We ran r²SCAN on the 13 O atoms (those within 4 Å of the defect) at an O vacancy holding one H (charge +1; as H on metal; the missing O was bonded to 2 In and 2 Zn; nearest metals Zn at 2.0 Å, In at 2.2 Å, Zn at 2.2 Å, In at 2.3 Å and Ga at 3.7 Å) in a-InGaZnO (In:Ga:Zn = 5:1:6) (remark: not checked against measurements; a learned potential made the glass; without the cell's charged background, about 0.2 eV higher per unit of positive charge) and found that its initial-state contribution to the mean oxygen 1s binding-energy shift from the same atoms in the absence of the defect is 0.11 eV.
We ran r2SCAN+rVV10 on aminated monoclinic HfO2(001) (3.8 bridging NH2/nm², 3.8 bridging OH/nm²) after adsorption of 7.6 HCl/nm² (surface area of 1.05 nm² per cell) (remark: a rebuilt layer, which a real surface needn't reach; from a provisional projection; the starting surface has a lower form) and found that its mean ICOHP of the intact N–Hf back bonds before modification, for surface N bonded to 1 H of the added atoms is -4.45 eV and its mean ICOHP of the intact N–Hf back bonds after modification, for surface N bonded to 1 added H is -3.26 eV.
We ran r²SCAN on a Ga atom (bonded to 5 O; 3.57 Å from the defect) at interstitial H (charge -1; as H on metal; nearest metals Zn at 1.9 Å, In at 1.9 Å, Ga at 2.6 Å, In at 2.8 Å and Zn at 2.8 Å) in a-InGaZnO (In:Ga:Zn = 1:3:2) (remark: not checked against measurements; a learned potential made the glass; usually not the lowest form at this charge; includes a lasting rearrangement of the glass; without the cell's charged background, about 0.2 eV higher per unit of positive charge; with the core hole its sign may differ) and found that its initial-state Ga 1s core-level binding energy shift relative to the Ga average in the defect-free film is -0.06 eV and its Ga 1s binding energy shift in the initial-state approximation, relative to the same atom without the defect is 0.04 eV.
We ran r²SCAN on an O atom (bonded to 2 Ga and 1 Zn; 3.00 Å from the defect) at an O vacancy (charge 0; the missing O was bonded to 1 In, 1 Ga and 2 Zn; nearest metals Ga at 1.5 Å, Zn at 1.7 Å, In at 2.3 Å, Zn at 2.6 Å and Zn at 3.3 Å) in amorphous InGaZnO4 (remark: not checked against measurements; a learned potential made the glass; with the core hole its sign may differ) and found that its initial-state O 1s core-level binding energy shift relative to the O average in the defect-free film is -0.11 eV and its O 1s binding energy shift in the initial-state approximation, relative to the same atom without the defect is -0.23 eV.
When dissociative ionization of gaseous Co(CO)4 by electron impact to give Co(CO)3 + CO⁺ + 2 e⁻ is calculated with r2SCAN-D4//ωB97X-D3(BJ) (remark: not checked against measurements), the thermochemical onset at 0 K is 15.39 eV.
We ran B3LYP-D4/C-PCM with 12 explicit outer waters on [Pd(OH)4]2- (solvent: water) (S = 0 state in square-planar geometry) and found that its average palladium–hydroxide bond distance is 2.040 Å, its average number of HBs donated to the outer solvating waters is 3 and its mean H-bond count with outer waters (solute as acceptor) is 8.
We ran r2SCAN+rVV10 on wurtzite-structure AlN with 8.33% of its cation sites occupied by Nd (zero pressure, one Al44Nd4N48 SQS, single-domain state) (remark: not checked against measurements) and found that its e33 is 1.52 C/m2, its e31 is -0.60 C/m2, its e15 is -0.38 C/m2 and its e31,f piezoelectric coefficient of a substrate-clamped film is -1.10 C/m2.
We ran harmonic transition-state theory on RPBE//rev-vdW-DF2 on the reaction Mo(cyclo[CCHCHCHCHCH])(C6H6)* → Mo(C6H6)* + cyclo[CCHCHCHCHCH]* on Si-terminated tetragonal MoSi2(112) (remark: the path may rise further; only an estimate, as no saddle converged) and found that its log10 k_fwd (s⁻¹) at 200 °C is 5.9, its log10 k_fwd (s⁻¹) at 300 °C is 7.1, its log10 k_fwd (s⁻¹) at 400 °C is 7.9 and its 300 °C reverse rate constant per site at unit coverages, log10(k/s⁻¹) is -7.5.
When F/RuAl(100) (adatom, Al-terminated surface, preadsorbed C at 7.4 nm⁻²) (in-plane cell area 1.07 nm²) is calculated with rev-vdW-DF2 (remark: the surface itself rearranges; the layer rearranges into a lower form than its reference; the layer has a lower arrangement that the search missed; the search may have missed a lower arrangement of the layer), the net Bader charge of the adsorbate is -0.92 e, the adsorbate-induced work function change is 0.27 eV and the upper end of the adsorbate's harmonic vibrational spectrum is 544 cm⁻¹.
When a defect pair of a Co vacancy defect and a W substitutional on Co (Vac(Co)–W(Co)) in fluorite-type CoSi2 in Fm-3m (ground-state configuration along the migration path) is calculated with r²SCAN (remark: not checked against measurements), the minimum principal component of the elastic dipole tensor (positive = expansive) is 5.2 eV, the intermediate principal elastic dipole component (sign convention: positive = expansive) is 9.5 eV and the highest principal component of the elastic dipole tensor, P_max (positive for expansion of the host) is 10.0 eV.
When the etch step (*O)2SiF2 + NH3(g) → (*O)SiF2(NH2) + *OH (NH3 breaking the Si-O back bond) on hydroxylated α-quartz SiO2(0001) (9.7 geminal silanols/nm²) (simulation cell of 1.44 nm²) is calculated with r2SCAN+rVV10, the HOMO level of the slab before the etch step (E_vac = 0) is -8.17 eV, the pre-reaction lowest unoccupied energy level of the slab with respect to vacuum is -1.95 eV and the change in surface-normal dipole per cell at the TS vs. the pre-reaction surface (outward positive) is 0.25 e Å.
When D022 Al3Ta in I4/mmm ((111) top surface, current along [1-10], single crystal with fully diffuse surfaces, D022 structure) is calculated with r2SCAN + a Boltzmann size-effect model (remark: not checked against measurements; its bulk resistivity comes from a calculation that missed its lab check), the square-wire resistivity at 295 K and 5 nm linewidth is 130 μΩ·cm, the square-wire resistivity at 295 K and 10 nm linewidth is 78.9 μΩ·cm and the square-wire resistivity at 295 K and 20 nm linewidth is 52.0 μΩ·cm.
We ran r2SCAN + dilute-defect thermodynamics on a Nb self-interstitial (Nb(i)) in tetragonal Al3Nb in I4/mmm (one host Al atom dislodged from its regular site, D022 ordering) (remark: not checked against measurements; may not be converged with the cell's size) and found that its effective defect formation energy in the stoichiometric compound at low temperature is 6.32 eV.
We ran RPBE on r2SCAN+rVV10 geometries on a wurtzite Al0.67Sc0.33N(0001) film sandwiched between Ti-terminated TiN(111) electrodes under short-circuit conditions (film thickness 8 cation planes, less abundant cation ordered in zigzag chains, rock-salt-structured TiN strained in-plane to match the film, atomically sharp interfaces, single-domain state) (remark: the same calculation in HSE06 missed its lab check; the electrode is strained by up to 5.6%) and found that its electron Schottky barrier height with polarization pointing away from the interface is 0.64 eV, its electron injection barrier at the electrode to which the polarization points is 1.62 eV, its EF − EV at the interface that the polarisation points away from is 2.42 eV and its φBp at the interface where P points from the film into the electrode is 1.44 eV.
We ran r2SCAN+rVV10//rev-vdW-DF2 on the reaction Mo(N(CH3)2)* + H* → Mo* + HN(CH3)2* on Mo(321) (remark: this method puts whole depositions too far uphill) and found that its ΔE_rxn (species adsorbed separately) is 0.98 eV.
When the reaction O-[C5H13O2Si]* + Hf(NMe2)4 → O-Hf(NMe2)3* + [C5H13O2Si]NMe2 (Hf(NMe2)4 = tetrakis(dimethylamido)hafnium) at a full inhibitor layer of trimethoxy(propyl)silane (bound by Si(nPr)(OMe)3 + H* → SiC5H13O2* + CH4O; 2.0 per nm²) on amorphous WO3 with 4.1 OH/nm² (model of the native oxide on W) (supercell area 1.46 nm², p_gas = 10 Pa) is calculated with transition-state theory on r2SCAN+rVV10 (remark: not checked against measurements; from a constrained structure, not a true saddle; its electronic state is in doubt; one patch of a glass that a learned potential made; with estimated vibrations), the log10(A / s⁻¹) for the reaction from the adsorbed state at 250 °C is 13.1 and the log10[k(250 °C)/s⁻¹] for the adsorbed precursor state reacting is -8.1.
We ran r2SCAN molecular dynamics on the recoil ejection of SiCl3 from the surface of Si0.5Ge0.5(100)-(2×1), with one H on each dimer atom, then modified (added HCl: 2.4 per nm²) (kick along the outward normal to the group SiCl3 as a whole, which has 1 Si-Ge bond to the surface and whose Si lies 1.08 Å below the highest atom, 1.22 nm² cell at 0 K, one trajectory after a recoil of 3.928 eV) and found that its potential energy gain after 22.79 fs is 0.53 eV, its potential energy gain after 46.99 fs is 1.25 eV, its potential energy gain after 77.79 fs is 2.08 eV, its potential energy gain after 119.59 fs is 2.82 eV and its potential energy gain after 185.59 fs is 3.32 eV.
When wurtzite GaN with In on 33.3% of the cation sites (stress-free, one quasi-random Ga32In16N48 cell) is calculated with HSE06 on r2SCAN+rVV10 geometries (remark: this method missed its lab check), the calculated band-gap energy (counting any defect levels) is 2.1 eV.
We ran DLPNO-CCSD(T)/CBS//B3LYP-D4 plus ωB97M-V/SMD solvation on the process Si(NH2)2(NHSiH3)2 + H2O → NH3 + Si(OH)(NH2)(NHSiH3)2 in the aqueous phase (non-ionized species at 1 mol·L⁻¹ in pure water, solvent not modeled explicitly) (remark: checked against only a few measurements) and found that its change in Gibbs energy on reaction at 25 °C is -48.9 kJ/mol.
We ran ωB97M-V//ωB97X-D3(BJ) on the gas-phase reaction MoO2Br2 + SiCl(OSiH3)3 → MoO(OSi(OSiH3)3)Br2Cl (second reactant: a molecular model of a chloride; surface modeled: silica) (remark: not checked against measurements; the new group bends back onto the metal, which a surface may not allow) and found that its enthalpy change from reactants to products at 298 K is -39.9 kJ/mol, its reaction Gibbs free energy (T = 100 °C, p = 1 bar) is 43.8 kJ/mol, its reaction Gibbs free energy (T = 200 °C, p = 1 bar) is 65.9 kJ/mol, its reaction Gibbs free energy (T = 300 °C, p = 1 bar) is 87.8 kJ/mol and its reaction Gibbs free energy (T = 400 °C, p = 1 bar) is 109.3 kJ/mol.
We ran optB88-vdW//PBE0-D3(BJ) on the gas-phase reaction Al(Me-amd)(C2H5)2 → Al(Me-amd)(C2H5)(CH2) + CH3 (Me-amd: N,N'-dimethylacetamidinate) (remark: not checked against measurements) and found that its molar enthalpy of reaction at 298 K is 338.2 kJ/mol.
We ran harmonic transition-state theory on optB88-vdW//rev-vdW-DF2 on the WBr(a) → W(a) + Br(a) dissociation step on the Si-terminated (112) facet of tetragonal WSi2 (remark: the same calculation in rev-vdW-DF2 missed its lab check on barriers) and found that its log10 k_fwd (s⁻¹) at 200 °C is -0.3, its log10 k_fwd (s⁻¹) at 300 °C is 1.9, its log10 k_fwd (s⁻¹) at 400 °C is 3.5 and its 300 °C reverse rate constant per site at unit coverages, log10(k/s⁻¹) is 10.5.
When wurtzite Al0.83Sc0.17N with Ga on 50% of the cation sites (stress-free, one quasi-random Ga24Al16Sc8N48 cell) is calculated with r²SCAN (remark: the same calculation in r2SCAN+rVV10 missed its lab check), the ε∞ (E ⊥ c) is 5.15 and the out-of-plane optical dielectric constant (parallel to c) is 5.31.
We ran r2SCAN+rVV10 on the reaction Ru(EtCp)(NC4H4) → C11H12NRu* + H* (by C-H scission; Ru(EtCp)(NC4H4) = (ethylcyclopentadienyl)(pyrrolyl)ruthenium) at a full inhibitor layer of aniline (bound by aniline → C6H6N* + ½ H2; 1.9 per nm²) on bare Ru(0001) (1.57 nm² cell) (remark: not checked against measurements; a spectator ligand has slipped on or left its metal; no path to this product was searched; the inhibitors move aside, over an unknown barrier) and found that its reaction energy to the adsorbed products, relative to the separated reactants is -1.86 eV.